DFT results

Formula & Symmetry & Case & Functional & me* [m₀] \\
\hline
CdAgPO4 & Cmcm & -1.5% biaxial strain in the (001) plane & PBE & 0.33 \\